DFT results

Measurements on CaMnO3 (orthorhombic perovskite, Pnma) find an ordered moment of 2.75 μB (for Mn). hybrid DFT (HSE06) predicts that CaMnO3 [Pm-3m] (remark: not the ground state) has a largest atomic spin magnetic moment of 2.603 μB.
DFT (r2SCAN) predicts that potassium cobalt fluoride (KCo2F5) [Imma, #74] has a largest atomic spin magnetic moment of 2.750 μB.